With mBEEF, we obtain for Ta2V2GeSi [P4mm] a DOS near E_F (about ±0.4 eV) of 0.525 states/eV per atom.
Calculations on Ga on the Zn site (3-fold site) in Sr₂PdZn₅ [P2₁/m, No. 11] (sublattice concentration 1/20) with optB88-vdW yield a DOS near E_F (about ±0.4 eV) of 0.480 states/eV per atom.
With DFT-r2SCAN, we obtain for Sb on the Sn site (site 5 of 5) in ordered Sn₀.₅Ge₀.₄Si₀.₁ [Cm, No. 8] (Sb doping level: 10%) a DOS near E_F (about ±0.4 eV) of 0.238 states/eV per atom.
Calculations on a neutral Zr-on-Ir antisite defect in CaZrIr₂ [P4/mmm, No. 123] (32-atom supercell) with DFT-HSE06 yield a DOS near E_F (about ±0.4 eV) of 0.353 states/eV per atom.